formula; space group; case; method; remark; substitution energy E_sub [eV]
Cd4Zn2SSe5; #156; Mg at the Zn position (site 2 of 2), 1 in 6; MACE-MPA-0 (machine-learned potential); -; -1.1
TaMoS2Se2; #156; Bi at the Se position (next to 3 Mo), 1 in 8; MACE-MPA-0 (machine-learned potential); doubtful: it includes the strain energy of another functional's geometry; 1.6
Si4GeC3; #215; B at the Ge position, 1 in 4; PBEsol; doubtful: it includes the strain energy of another functional's geometry; -1.9
LuVS4; #141; Mo at the vanadium position, 1 in 6; r2SCAN; doubtful: it includes the strain energy of another functional's geometry; 1.5
H2MnO2; #12; Cu at the Mn position, 1 in 6; rev-vdW-DF2; -; 1.6
InGaSb2; Cm; Te substituting for Sb (next to 1 Ga and 3 In), under +2% of biaxial strain in the (11-20) plane ({110} on the underlying cubic axes), 1 in 18; r2SCAN; doubtful: it includes the strain energy of another functional's geometry; 0.1
Al3P2As; #1; S at the As position (site 1 of 2), 1 in 4; PBE+D3(BJ); doubtful: it includes the strain energy of another functional's geometry; -0.3
LiPt6Pd; #123; Ga at the Li position, 1 in 4; PET-OMAD-S (machine-learned potential); -; -0.2
Rb2MnS2; Ibam; Bi substituting for Mn, 1 in 6; r2SCAN; not the ground state; 3.0
HfSnSe4; #164; Cl at the Se position (next to 3 Hf), 1 in 16; r2SCAN+D3(BJ); -; -0.3
Ge2SSe; #31; Ga at the Ge position (next to 3 S), 1 in 16; LDA; doubtful: it includes the strain energy of another functional's geometry; 0.1
Pb3CdSe4; #166; Al at the Pb position (site 1 of 2), 1 in 12; PBEsol; doubtful; 0.4
HfSnSi2O8; #119; Al at the Si position (site 1 of 2), 1 in 6; PET-OMat-S (machine-learned potential); -; 1.8
GeSi7; #146; As at the Ge position, 1 in 4; r2SCAN; -; 0.1
zinc-blende ZnSe; F-43m; Cu substituting for Zn, 1 in 16; LDA; doubtful: it includes the strain energy of another functional's geometry; 1.5
Sb2STe2; #160; Cl at the S position, 1 in 7; PBE+D3(BJ); -; -0.2